compound, symmetry, system, theory, CBM depth below vacuum [eV]
K2TlBr3, Immm, "(100) surface, 9.3 Å film", r2SCAN, 1.4
(100) Ba2HgSb2 surface, Cmc2_1, d_slab = 7.3 Å, r2SCAN, 2.9
Ge4SSe2Te, Pm, "2D sheet, number of layers: 1", LDA, 3.6
(10-10) MgPdF6 surface, R-3, d_slab = 4.3 Å, HSE06, 7.9
(110) Ga2SiS surface, I-42d, d_slab = 5.9 Å, r2SCAN, 4.8
KZnP, P-6m2, "(11-20) surface, 8.1 Å film", PBEsol, 2.4
(010) GaAl2AsSb2 surface, Cm, d_slab = 4.2 Å, WC, 3.7
KLi2Sb, -, "(010)-oriented film, thickness ≈ 14 Å, indices referred to the ordered cell", PBEsol, 2.0